Computed values

Crystal & System & Method & Remark & O 1s ionization potential (IP, relative to vacuum, aligned to one experimental line) [eV] & O 1s binding energy shift relative to the substrate peak [eV] & ΔBE_initial(O 1s) vs. substrate peak [eV] & Final-state term of ΔEB(O 1s) relative to the substrate peak [eV] \\
\hline
hydroxyl-covered monoclinic ZrO₂(001) with a bridging OH density of 7.5 × 10¹⁴ cm⁻² & surface O atom (bonded to 4 Zr; 2.6 Å below the surface's top heavy atom; one of 8 alike) & r²SCAN ΔSCF on r²SCAN+rVV10 geometries & its lab check passed, but had no case like this & 535.42 & 0.39 & 0.25 & 0.14 \\